Calculated properties

a-InGaZnO₄ at a low density of 5.24 g/cm³, O atom (bonded to 2 In and 2 Zn; 3.39 Å from the defect) at interstitial H (charge +1; as a hydroxyl; nearest metals Ga at 2.3 Å, Zn at 2.6 Å, In at 2.6 Å, Zn at 3.1 Å and Zn at 3.4 Å) | r2SCAN meta-GGA (remark: not checked against measurements; a learned potential made the glass; without the cell's charged background, about 0.2 eV higher per unit of positive charge; with the core hole its sign may differ) | initial-state O 1s binding energy relative to the average for oxygen in the defect-free film -0.19 eV | initial-state contribution to the O 1s binding energy shift, referenced to the same atom with no defect present 0.18 eV